When Cl6 In1 K1 Sr1 in P-31c is calculated with r2SCAN+rVV10, the E_f is -2.12 eV per atom.
We ran r2SCAN+rVV10 on Br6 Cd1 K2 Tl1 in P21/c and found that its E_f is -1.29 eV per atom.